Simulation summary

formula & symmetry & case & theory & remark & result \\
\hline
IrTiSr$_2$S$_6$ & I4/m & - & DFT-PBE & - & calculated VBM–CBM gap 0.00 eV \\
WTa$_2$Ge$_3$ & Cmcm & - & DFT-PBEsol & - & lowest optical-branch frequency at the BZ center (negative for an imaginary mode) -59.58 1/cm \\
Al7P4As2Sb & Cm & - & PBE+D3(BJ) & - & formation enthalpy -0.45 eV/atom \\
SnVSe$_2$S$_2$ & P3m1 & -3% uniaxial strain along [1-100] & PBE+D3(BJ) & - & total magnetic moment per atom 0.18 Bohr magnetons per atom \\
ordered In$_{0.75}$Ga$_{0.25}$Se & I$\bar{4}$2m & - & DFT-PBEsol & - & cell volume per atom 25.5 Å^3/atom \\
perovskite MnRbF$_3$ & Pm$\bar{3}$m & -1.5% biaxial strain in the (001) plane & PET-OMat-S+D3(BJ) (machine-learned potential) & - & cell volume per atom 15.4 Å^3/atom \\
AuTlCs$_2$Br$_6$ & Fm$\bar{3}$m & - & DFT-PBE & - & density ρ 5.217 g/cm^3; mean nearest-neighbour distance 3.000 Å; lattice parameter a 11.34 Å; average distance from the Au site to its 6 nearest neighbors 2.717 Å \\
Al$_2$B$_3$N$_4$P & Imm2 & +3.38% shear strain between [001] and [100] & PBE+D3 & - & hole effective mass m$_h$* harmonically averaged over directions 0.428 m0 \\
B27 TiSi & - & -1.5% uniaxial strain along [100] & DFT (LDA) & - & density of states within about 0.2 eV of the Fermi energy 0.295 states/eV per atom \\
PtTi$_3$Si$_4$ & Pm & +1.6% biaxial strain in the (001) plane & DFT (LDA) & - & density of states within about 0.2 eV of the Fermi energy 0.672 states/eV per atom \\
TaW & Cmmm & - & DFT-PBEsol & without LO-TO splitting & maximum zone-center phonon frequency (no LO-TO splitting) 200 1/cm \\
alpha-Ti & P6$_3$/mmc & - & MACE-MPA-0 (machine-learned potential) & without LO-TO splitting & maximum zone-center phonon frequency (no LO-TO splitting) 115 1/cm \\
Zn$_3$SiO$_5$ & P4/nmm & - & DFT-PBE & - & electron band mass 0.28 m0 \\
ordered CdSe$_{0.5}$S$_{0.5}$ & P6$_3$mc & - & DFT-PBE & doubtful: it includes the strain energy of another functional's geometry & formation enthalpy -0.61 eV/atom \\
HfSiTe & - & two-dimensional (2D) nanosheet, +2% biaxial strain in its plane & DFT-r2SCAN & - & calculated VBM–CBM gap 0.00 eV \\
ordered AsSeBr$_{0.25}$Cl$_{0.25}$I$_{0.5}$ & - & two-dimensional (2D) nanosheet, +2.25% uniaxial strain along a shortest lattice vector & DFT-PBEsol & doubtful: the k-points may have missed a band edge, or a crossing of bands & calculated VBM–CBM gap 1.17 eV \\